First-principles data

TiZn [Cmmm] | PBEsol+DMFT | calculated VBM–CBM gap: 0.00 eV
LiCs₂OCl [P4/mmm] | DFT (r2SCAN) | calculated VBM–CBM gap: 2.44 eV
Zn₄Cd₂S₃Se₃ [P3m1], +1% biaxial strain in the (10-10) plane | DFT (r2SCAN) | calculated VBM–CBM gap: 1.09 eV
NbV₄C₄ [I4/m] | DFT-PBEsol | calculated VBM–CBM gap: 0.00 eV